Relaxed structures from a DFT study of Si3H8 adsorbed on Si-terminated CoSi2(111) precovered with 5.4 Co per nm²

They can include metastable forms and reference structures, such as a clean host or a free molecule. Learned potentials proposed many of the starting structures, and made any amorphous part.

A slab (Co42H8Si75), relaxed in rev-vdW-DF2 with the first 54 atoms held:
125
Lattice="11.3475 0 0 -5.6737 9.8272 0 0 0 27.5" pbc="T T F"
Si 0 2.184 6
Si 3.783 2.184 6
Si 7.565 2.184 6
Si -1.891 5.46 6
Si 1.891 5.46 6
Si 5.674 5.46 6
Si -3.782 8.735 6
Si 0 8.735 6
Si 3.783 8.735 6
Co 1.891 1.092 6.772
Co 5.674 1.092 6.772
Co 9.456 1.092 6.772
Co 0 4.368 6.772
Co 3.783 4.368 6.772
Co 7.565 4.368 6.772
Co -1.891 7.643 6.772
Co 1.891 7.643 6.772
Co 5.674 7.643 6.772
Si 0 0 7.544
Si 3.783 0 7.544
Si 7.565 0 7.544
Si -1.891 3.276 7.544
Si 1.891 3.276 7.544
Si 5.674 3.276 7.544
Si -3.783 6.552 7.544
Si 0 6.552 7.544
Si 3.783 6.552 7.544
Si 1.891 1.092 9.088
Si 5.674 1.092 9.088
Si 9.456 1.092 9.088
Si 0 4.368 9.088
Si 3.783 4.368 9.088
Si 7.565 4.368 9.088
Si -1.891 7.643 9.088
Si 1.891 7.643 9.088
Si 5.674 7.643 9.088
Co 0 0 9.861
Co 3.783 0 9.861
Co 7.565 0 9.861
Co -1.891 3.276 9.861
Co 1.891 3.276 9.861
Co 5.674 3.276 9.861
Co -3.783 6.552 9.861
Co 0 6.552 9.861
Co 3.783 6.552 9.861
Si 0 2.184 10.633
Si 3.783 2.184 10.633
Si 7.565 2.184 10.633
Si -1.891 5.46 10.633
Si 1.891 5.46 10.633
Si 5.674 5.46 10.633
Si -3.782 8.735 10.633
Si 0 8.735 10.633
Si 3.783 8.735 10.633
Si 1.913 3.245 12.172
Si -1.867 3.263 12.193
Si 5.702 3.263 12.193
Si -3.757 6.535 12.193
Si 0.016 6.528 12.175
Si 3.807 6.538 12.177
Si -5.636 9.825 12.172
Si -1.871 9.816 12.168
Si 1.92 9.826 12.175
Co 1.908 5.422 12.924
Co 0.022 8.723 12.921
Co 3.824 8.741 12.924
Co 0.028 2.169 12.965
Co 3.8 2.171 12.955
Co 7.589 2.174 12.97
Co -1.87 5.445 12.971
Co 5.691 5.45 12.96
Co -3.761 8.728 12.956
Si 5.694 1.08 13.739
Si 3.81 4.355 13.747
Si -1.87 7.633 13.741
Si 1.916 7.629 13.687
Si 5.699 7.627 13.746
Si 1.921 1.076 13.77
Si 9.464 1.097 13.769
Si 0 4.359 13.77
Si 7.58 4.36 13.756
Si 0.053 2.155 15.195
Si 3.776 2.175 15.214
Si 1.896 5.465 15.152
Si -3.777 8.747 15.215
Si 0.08 8.69 15.172
Si 3.782 8.729 15.152
Si 7.567 2.142 15.287
Si -1.852 5.48 15.288
Si 5.665 5.466 15.276
Co 5.642 1.02 16.045
Co 1.937 7.618 15.979
Co -1.844 7.709 16.048
Co 1.934 1.07 16.112
Co 9.46 1.071 16.113
Co 0.022 4.377 16.114
Co 3.765 4.357 16.062
Co 7.573 4.364 16.073
Co 5.676 7.666 16.062
Si 7.563 0.028 16.828
Si 5.712 3.27 16.761
Si 9.415 3.3 16.808
Si -3.757 6.523 16.764
Si -0.024 6.541 16.831
Si 3.877 6.498 16.858
Si 1.944 3.263 17.183
Si -5.637 9.791 17.177
Si -1.838 9.795 17.323
Co -0.034 2.205 17.378
Co 1.921 5.508 17.386
Co 3.756 8.687 17.385
Co 3.893 2.193 17.542
Co -3.739 8.639 17.544
Co 0.105 8.678 17.538
H 3.566 2.805 18.9
H 0.666 8.357 18.949
H -4.445 8.588 18.893
Si 4.764 1.673 19.642
H 6.129 2.298 19.723
Si -2.848 8.228 19.656
Si -0.657 9.145 19.725
H -2.716 6.74 19.808
H 4.064 2.054 20.918
H -3.521 8.718 20.91
H 0 8.747 21.023

A slab (Co42H8Si75, net moment 0.4 μB), relaxed in rev-vdW-DF2 with the first 54 atoms held:
125
Lattice="11.3475 0 0 -5.6737 9.8272 0 0 0 27.5" pbc="T T F"
Si 0 2.184 6
Si 3.783 2.184 6
Si 7.565 2.184 6
Si -1.891 5.46 6
Si 1.891 5.46 6
Si 5.674 5.46 6
Si -3.782 8.735 6
Si 0 8.735 6
Si 3.783 8.735 6
Co 1.891 1.092 6.772
Co 5.674 1.092 6.772
Co 9.456 1.092 6.772
Co 0 4.368 6.772
Co 3.783 4.368 6.772
Co 7.565 4.368 6.772
Co -1.891 7.643 6.772
Co 1.891 7.643 6.772
Co 5.674 7.643 6.772
Si 0 0 7.544
Si 3.783 0 7.544
Si 7.565 0 7.544
Si -1.891 3.276 7.544
Si 1.891 3.276 7.544
Si 5.674 3.276 7.544
Si -3.783 6.552 7.544
Si 0 6.552 7.544
Si 3.783 6.552 7.544
Si 1.891 1.092 9.088
Si 5.674 1.092 9.088
Si 9.456 1.092 9.088
Si 0 4.368 9.088
Si 3.783 4.368 9.088
Si 7.565 4.368 9.088
Si -1.891 7.643 9.088
Si 1.891 7.643 9.088
Si 5.674 7.643 9.088
Co 0 0 9.861
Co 3.783 0 9.861
Co 7.565 0 9.861
Co -1.891 3.276 9.861
Co 1.891 3.276 9.861
Co 5.674 3.276 9.861
Co -3.783 6.552 9.861
Co 0 6.552 9.861
Co 3.783 6.552 9.861
Si 0 2.184 10.633
Si 3.783 2.184 10.633
Si 7.565 2.184 10.633
Si -1.891 5.46 10.633
Si 1.891 5.46 10.633
Si 5.674 5.46 10.633
Si -3.782 8.735 10.633
Si 0 8.735 10.633
Si 3.783 8.735 10.633
Si -1.865 3.267 12.193
Si 1.912 3.257 12.17
Si 5.697 3.27 12.193
Si -3.756 6.543 12.195
Si 0.019 6.536 12.178
Si 3.814 6.534 12.178
Si -5.638 9.816 12.174
Si -1.876 9.821 12.175
Si 1.917 9.818 12.177
Co 7.587 2.173 12.948
Co 1.914 5.444 12.93
Co 0.008 8.73 12.929
Co 3.822 8.727 12.927
Co 0.021 2.162 12.957
Co 3.8 2.171 12.958
Co -1.869 5.452 12.958
Co 5.696 5.456 12.961
Co -3.76 8.737 12.967
Si 5.699 1.094 13.739
Si 9.464 1.089 13.742
Si 0.015 4.357 13.737
Si 3.805 4.362 13.746
Si 7.583 4.36 13.74
Si 1.912 7.636 13.706
Si 1.91 1.099 13.774
Si -1.878 7.619 13.762
Si 5.702 7.621 13.769
Si 0.021 2.142 15.216
Si 3.793 2.149 15.217
Si 1.91 5.516 15.181
Si 0.041 8.705 15.152
Si 3.794 8.697 15.155
Si -3.769 8.764 15.199
Si 7.584 2.144 15.265
Si -1.831 5.446 15.276
Si 5.656 5.455 15.283
Co 5.688 1.064 16.048
Co 0.091 4.336 16.041
Co 1.92 7.653 16.019
Co 9.478 1.049 16.05
Co 1.911 1.137 16.128
Co 7.588 4.347 16.052
Co 3.743 4.356 16.054
Co -1.847 7.609 16.093
Co 5.674 7.622 16.111
Si 9.444 3.284 16.742
Si 5.733 3.3 16.76
Si 0.023 6.505 16.835
Si 7.584 6.466 16.795
Si 7.577 0.059 16.866
Si 3.817 6.51 16.871
Si 3.793 0.054 17.138
Si 0.044 0.026 17.155
Si 1.91 3.236 17.333
Co -3.74 8.639 17.378
Co 0.032 8.723 17.366
Co 3.778 8.729 17.386
Co 3.901 2.253 17.545
Co 1.905 5.459 17.531
Co -0.094 2.225 17.552
H 4.634 2.213 18.881
H -0.812 2.253 18.909
H 2.213 6.056 18.923
Si 3.012 2.056 19.675
Si 0.704 2.756 19.68
Si 0.977 5.1 19.694
H -0.325 5.849 19.747
H 2.976 0.617 20.109
H 3.607 2.838 20.815
H 0.134 2.229 20.972
H 1.691 5.46 20.968

A slab (Co42H8Si75), relaxed in rev-vdW-DF2 with the first 54 atoms held:
125
Lattice="11.3475 0 0 -5.6737 9.8272 0 0 0 27.5" pbc="T T F"
Si 0 2.184 6
Si 3.783 2.184 6
Si 7.565 2.184 6
Si -1.891 5.46 6
Si 1.891 5.46 6
Si 5.674 5.46 6
Si -3.782 8.735 6
Si 0 8.735 6
Si 3.783 8.735 6
Co 1.891 1.092 6.772
Co 5.674 1.092 6.772
Co 9.456 1.092 6.772
Co 0 4.368 6.772
Co 3.783 4.368 6.772
Co 7.565 4.368 6.772
Co -1.891 7.643 6.772
Co 1.891 7.643 6.772
Co 5.674 7.643 6.772
Si 0 0 7.544
Si 3.783 0 7.544
Si 7.565 0 7.544
Si -1.891 3.276 7.544
Si 1.891 3.276 7.544
Si 5.674 3.276 7.544
Si -3.783 6.552 7.544
Si 0 6.552 7.544
Si 3.783 6.552 7.544
Si 1.891 1.092 9.088
Si 5.674 1.092 9.088
Si 9.456 1.092 9.088
Si 0 4.368 9.088
Si 3.783 4.368 9.088
Si 7.565 4.368 9.088
Si -1.891 7.643 9.088
Si 1.891 7.643 9.088
Si 5.674 7.643 9.088
Co 0 0 9.861
Co 3.783 0 9.861
Co 7.565 0 9.861
Co -1.891 3.276 9.861
Co 1.891 3.276 9.861
Co 5.674 3.276 9.861
Co -3.783 6.552 9.861
Co 0 6.552 9.861
Co 3.783 6.552 9.861
Si 0 2.184 10.633
Si 3.783 2.184 10.633
Si 7.565 2.184 10.633
Si -1.891 5.46 10.633
Si 1.891 5.46 10.633
Si 5.674 5.46 10.633
Si -3.782 8.735 10.633
Si 0 8.735 10.633
Si 3.783 8.735 10.633
Si 1.915 3.248 12.175
Si -1.87 3.256 12.193
Si 5.696 3.256 12.195
Si -3.762 6.533 12.191
Si 0.021 6.537 12.177
Si 3.813 6.531 12.178
Si -5.642 9.813 12.17
Si -1.873 9.82 12.172
Si 1.918 9.82 12.177
Co -1.869 5.446 12.949
Co 1.915 5.43 12.929
Co 0.013 8.736 12.928
Co 3.81 8.722 12.93
Co 0.027 2.167 12.96
Co 3.794 2.163 12.966
Co 7.582 2.166 12.962
Co 5.692 5.442 12.957
Co -3.753 8.725 12.955
Si 9.47 1.08 13.747
Si 0.004 4.356 13.74
Si 7.583 4.355 13.742
Si -1.871 7.62 13.741
Si 1.908 7.632 13.707
Si 5.697 7.628 13.738
Si 1.899 1.067 13.774
Si 5.702 1.094 13.771
Si 3.818 4.355 13.761
Si 3.776 2.146 15.2
Si 0.055 2.175 15.216
Si 1.924 5.471 15.151
Si -3.737 8.733 15.216
Si 0.053 8.726 15.157
Si 3.752 8.684 15.181
Si 7.606 2.13 15.282
Si -1.842 5.457 15.265
Si 5.682 5.475 15.277
Co -1.841 7.643 16.047
Co 1.898 7.621 16.018
Co 5.681 7.69 16.041
Co 1.874 1.043 16.128
Co 9.518 1.022 16.056
Co 5.722 1.066 16.113
Co 0.043 4.355 16.051
Co 3.813 4.379 16.09
Co 7.601 4.353 16.055
Si 7.587 6.493 16.741
Si 5.76 3.301 16.797
Si 9.434 3.276 16.767
Si 3.84 6.551 16.838
Si 7.61 0.01 16.871
Si -0.034 6.494 16.87
Si 1.869 3.22 17.113
Si -1.907 9.809 17.172
Si -5.62 9.813 17.32
Co 3.873 2.221 17.381
Co 1.912 5.456 17.366
Co 0.034 8.692 17.383
Co -0.086 2.203 17.541
Co 3.802 8.704 17.533
Co -3.741 8.588 17.554
H -0.379 2.869 18.882
H -3.435 7.927 18.905
H 3.131 8.692 18.925
Si 0.592 1.557 19.664
Si 4.576 8.123 19.706
Si -4.589 9.03 19.68
H 4.572 6.624 19.791
H 1.895 2.222 20.02
H -0.321 1.736 20.846
H 3.916 8.596 20.972
H -3.852 8.775 20.971

A slab (Co42H8Si75), relaxed in rev-vdW-DF2 with the first 54 atoms held:
125
Lattice="11.3475 0 0 -5.6737 9.8272 0 0 0 27.5" pbc="T T F"
Si 0 2.184 6
Si 3.783 2.184 6
Si 7.565 2.184 6
Si -1.891 5.46 6
Si 1.891 5.46 6
Si 5.674 5.46 6
Si -3.782 8.735 6
Si 0 8.735 6
Si 3.783 8.735 6
Co 1.891 1.092 6.772
Co 5.674 1.092 6.772
Co 9.456 1.092 6.772
Co 0 4.368 6.772
Co 3.783 4.368 6.772
Co 7.565 4.368 6.772
Co -1.891 7.643 6.772
Co 1.891 7.643 6.772
Co 5.674 7.643 6.772
Si 0 0 7.544
Si 3.783 0 7.544
Si 7.565 0 7.544
Si -1.891 3.276 7.544
Si 1.891 3.276 7.544
Si 5.674 3.276 7.544
Si -3.783 6.552 7.544
Si 0 6.552 7.544
Si 3.783 6.552 7.544
Si 1.891 1.092 9.088
Si 5.674 1.092 9.088
Si 9.456 1.092 9.088
Si 0 4.368 9.088
Si 3.783 4.368 9.088
Si 7.565 4.368 9.088
Si -1.891 7.643 9.088
Si 1.891 7.643 9.088
Si 5.674 7.643 9.088
Co 0 0 9.861
Co 3.783 0 9.861
Co 7.565 0 9.861
Co -1.891 3.276 9.861
Co 1.891 3.276 9.861
Co 5.674 3.276 9.861
Co -3.783 6.552 9.861
Co 0 6.552 9.861
Co 3.783 6.552 9.861
Si 0 2.184 10.633
Si 3.783 2.184 10.633
Si 7.565 2.184 10.633
Si -1.891 5.46 10.633
Si 1.891 5.46 10.633
Si 5.674 5.46 10.633
Si -3.782 8.735 10.633
Si 0 8.735 10.633
Si 3.783 8.735 10.633
Si -1.87 3.256 12.193
Si 1.91 3.253 12.173
Si 5.696 3.256 12.195
Si -3.755 6.537 12.195
Si 0.021 6.534 12.176
Si 3.814 6.534 12.175
Si -5.643 9.819 12.171
Si -1.873 9.819 12.173
Si 1.915 9.818 12.175
Co 1.915 5.434 12.933
Co 0.007 8.735 12.929
Co 3.818 8.732 12.928
Co 0.021 2.165 12.967
Co 3.791 2.164 12.959
Co 7.587 2.168 12.964
Co -1.87 5.438 12.954
Co 5.7 5.441 12.956
Co -3.76 8.738 12.952
Si 0.012 4.362 13.747
Si 3.807 4.36 13.744
Si 7.588 4.35 13.737
Si -1.872 7.619 13.735
Si 1.906 7.635 13.696
Si 5.696 7.622 13.736
Si 1.905 1.085 13.778
Si 5.698 1.089 13.758
Si 9.461 1.082 13.766
Si 0.027 2.151 15.204
Si 3.77 2.155 15.196
Si 1.896 5.472 15.182
Si 0.039 8.721 15.176
Si 3.781 8.715 15.167
Si -3.754 8.754 15.188
Si 7.588 2.116 15.288
Si 5.683 5.448 15.265
Si -1.835 5.451 15.274
Co 7.589 4.34 16.047
Co -1.854 7.625 16.04
Co 1.906 7.641 15.983
Co 5.69 7.643 16.049
Co 9.463 1.024 16.105
Co 1.896 1.081 16.148
Co 5.697 1.057 16.083
Co 0.061 4.37 16.071
Co 3.77 4.366 16.066
Si 3.84 6.52 16.717
Si 5.737 3.29 16.771
Si 9.436 3.274 16.754
Si 0.034 6.541 16.836
Si 7.585 6.471 16.761
Si 1.887 9.822 16.957
Si -1.873 9.819 17.084
Si 1.904 3.33 17.233
Si 5.654 9.783 17.214
Co -0.038 2.198 17.407
Co 3.854 2.229 17.395
Co -3.767 8.633 17.388
Co 1.948 5.547 17.548
Co 3.75 8.639 17.498
Co -0.011 8.689 17.509
H 3.88 8.583 19.041
H 0.17 8.998 19.025
Si 2.994 7.058 19.08
H -0.443 4.35 19.439
Si 0.601 5.443 19.436
H -2.041 7.487 19.557
Si -0.541 7.559 19.617
H 4.024 6.348 19.907
H 2.01 7.641 20.055
H 1.348 5.25 20.731
H -0.248 8.13 20.978

A slab (Co42H8Si75), relaxed in rev-vdW-DF2 with the first 54 atoms held:
125
Lattice="11.3475 0 0 -5.6737 9.8272 0 0 0 27.5" pbc="T T F"
Si 0 2.184 6
Si 3.783 2.184 6
Si 7.565 2.184 6
Si -1.891 5.46 6
Si 1.891 5.46 6
Si 5.674 5.46 6
Si -3.782 8.735 6
Si 0 8.735 6
Si 3.783 8.735 6
Co 1.891 1.092 6.772
Co 5.674 1.092 6.772
Co 9.456 1.092 6.772
Co 0 4.368 6.772
Co 3.783 4.368 6.772
Co 7.565 4.368 6.772
Co -1.891 7.643 6.772
Co 1.891 7.643 6.772
Co 5.674 7.643 6.772
Si 0 0 7.544
Si 3.783 0 7.544
Si 7.565 0 7.544
Si -1.891 3.276 7.544
Si 1.891 3.276 7.544
Si 5.674 3.276 7.544
Si -3.783 6.552 7.544
Si 0 6.552 7.544
Si 3.783 6.552 7.544
Si 1.891 1.092 9.088
Si 5.674 1.092 9.088
Si 9.456 1.092 9.088
Si 0 4.368 9.088
Si 3.783 4.368 9.088
Si 7.565 4.368 9.088
Si -1.891 7.643 9.088
Si 1.891 7.643 9.088
Si 5.674 7.643 9.088
Co 0 0 9.861
Co 3.783 0 9.861
Co 7.565 0 9.861
Co -1.891 3.276 9.861
Co 1.891 3.276 9.861
Co 5.674 3.276 9.861
Co -3.783 6.552 9.861
Co 0 6.552 9.861
Co 3.783 6.552 9.861
Si 0 2.184 10.633
Si 3.783 2.184 10.633
Si 7.565 2.184 10.633
Si -1.891 5.46 10.633
Si 1.891 5.46 10.633
Si 5.674 5.46 10.633
Si -3.782 8.735 10.633
Si 0 8.735 10.633
Si 3.783 8.735 10.633
Si -1.866 3.259 12.195
Si 1.913 3.255 12.172
Si 5.698 3.26 12.193
Si -3.758 6.538 12.192
Si 0.017 6.535 12.176
Si 3.812 6.534 12.178
Si -5.641 9.821 12.173
Si -1.878 9.821 12.171
Si 1.914 9.819 12.176
Co 1.911 5.439 12.927
Co 0.01 8.73 12.927
Co 3.813 8.728 12.925
Co 0.031 2.17 12.969
Co 3.794 2.173 12.966
Co 7.585 2.166 12.955
Co -1.867 5.448 12.954
Co 5.691 5.448 12.953
Co -3.762 8.731 12.965
Si 5.693 1.092 13.749
Si 9.472 1.092 13.747
Si 7.582 4.358 13.74
Si -1.88 7.623 13.748
Si 1.908 7.635 13.706
Si 5.699 7.624 13.748
Si 1.912 1.08 13.782
Si 0.006 4.358 13.751
Si 3.811 4.359 13.751
Si 3.769 8.698 15.149
Si 0.051 2.157 15.231
Si 3.777 2.164 15.229
Si 1.912 5.492 15.153
Si -3.768 8.75 15.223
Si 0.054 8.7 15.151
Si 7.587 2.138 15.269
Si -1.843 5.461 15.27
Si 5.672 5.461 15.272
Co 1.913 7.636 16.031
Co 9.487 1.05 16.058
Co 1.922 1.069 16.133
Co 5.686 1.054 16.062
Co 0.055 4.357 16.066
Co 3.771 4.362 16.064
Co 7.589 4.353 16.059
Co -1.855 7.644 16.06
Co 5.677 7.646 16.06
Si 5.735 3.294 16.738
Si 9.44 3.287 16.742
Si -0.013 6.52 16.834
Si 3.841 6.521 16.838
Si 7.584 6.483 16.765
Si 7.585 0.034 16.856
Si 0.091 0.013 17.243
Si 3.737 0.025 17.296
Si 1.913 3.203 17.313
Co 1.914 5.453 17.381
Co 0.01 8.729 17.37
Co 3.808 8.728 17.373
Co -0.084 2.231 17.552
Co 3.916 2.246 17.553
Co -3.755 8.599 17.552
H -0.702 2.72 18.871
H 4.52 2.77 18.864
H -3.848 7.872 18.874
Si -3.738 9.665 19.578
Si 0.128 1.414 19.729
Si 3.716 1.451 19.732
H 10.25 0.694 20.221
H 4.952 0.775 20.251
H 0.523 2.357 20.829
H 3.273 2.395 20.814
H -3.717 8.903 20.881
